{"compound": "TiNb5C5", "space_group": "C2/m", "method": "DFT (r2SCAN)", "spread of the superconducting gap over the Fermi surface in r2SCAN, with any correction for spin-orbit coupling [%]": 80, "London penetration depth without defects in r2SCAN, with any correction for spin-orbit coupling [nm]": 67, "coherence length without defects in r2SCAN, with any correction for spin-orbit coupling [nm]": 229, "product of λ and the phonons' mean square energy in r2SCAN, with any correction for spin-orbit coupling [meV²]": 885, "logarithmic mean energy of the phonons that couple in r2SCAN, with any correction for spin-orbit coupling [meV]": 30.8, "depairing current density without defects [MA/cm²]": 9.9}
{"compound": "YZr2N3", "space_group": "I4/mmm, no. 139", "method": "DFT (r2SCAN)", "spread of the superconducting gap over the Fermi surface in r2SCAN, with any correction for spin-orbit coupling [%]": 38, "London penetration depth without defects in r2SCAN, with any correction for spin-orbit coupling [nm]": 41, "coherence length without defects in r2SCAN, with any correction for spin-orbit coupling [nm]": 85, "product of λ and the phonons' mean square energy in r2SCAN, with any correction for spin-orbit coupling [meV²]": 961, "logarithmic mean energy of the phonons that couple in r2SCAN, with any correction for spin-orbit coupling [meV]": 29.0}